Within strained cells' levels (r2SCAN, without spin-orbit coupling), Cu2HfTe3 (C2/m) (temperature: 600, bands: hse06, carriers: holes, doping: 19) is found to have a holes' deformation potential of 2.8 eV. Within r2SCAN, Mg3W2Mo3N10 (P63/mmc) is found to have a formation energy of -0.85 eV per atom. KMo3Se3 (P63/m) was studied in r2SCAN, where its bulk modulus equals 35 GPa. Within an optimally tuned hybrid with spin-orbit coupling, Zn3HfTi2N6 (P31m) is found to have a calculated band gap of 2.30 eV. The (011) face of LiAgTe6 (P1) was studied in r2SCAN+rVV10, where its surface energy equals 0.35 J/m². Within r2SCAN, PdGeO4 (Cmmm) is found to have a volume of 10.0 Å³ per atom. Within r2SCAN+rVV10, Ru2ZrGe (Fm-3m) is found to have a formation energy of -0.68 eV per atom. Within r2SCAN, the (011) face of Pb2FeOsO6 (Imma) is found to have a surface energy of 0.60 J/m².